With r²SCAN-L, we obtain for the (110) surface of Pd8AgGa2 (C2/m) (11.4 Å film) an electron work function of 4.5 eV. Calculations on Bi substituting for Ti in K2HTiF7 (P21/m) (1 in 4) with BEEF-vdW (remark: doubtful: it includes the strain energy of another functional's geometry) yield a substitution energy E_sub of 7.3 eV. Calculations on a slab model of the (100) surface of SrAg2GaSi (thickness ≈ 9 Å, indices referred to the ordered cell, Au substituted for the outermost Ag) with HSE06 yield an electronic density of states near the Fermi level (within about 0.2 eV) of 0.242 states/eV per atom. With LDA, we obtain for the Sb_Hg defect in Cu2HgSiS4 (Pmn2_1) (1 out of 4) a net spin magnetization integrated over the cell of 0.925 Bohr magnetons and a max. atomic spin moment ms of 0.214 Bohr magnetons.